Simulation summary

With PBE0-D3(BJ)/SMD//B3LYP-D4, we obtain for Hf-O bond scission by aqueous OH⁻ in HfF₃-OSi(OH)₃ (a model cluster for Hf silicate) (3 further explicit waters, etchant at 1 mol/L, hydrolysis) (remark: this method missed its lab check; the change with temperature is unreliable; rough, as its top isn't a saddle; the metal has fewer neighbors than in many solids, so may react far more easily than its film; the metal may hold too few waters; ωB97M-V's barriers on metals are below measured ones; forms with a further bridge, which can be much lower, were left out) a log10(k_Eyring/s⁻¹) per bond at 80 °C with 1 mol/L etchant of 5.8.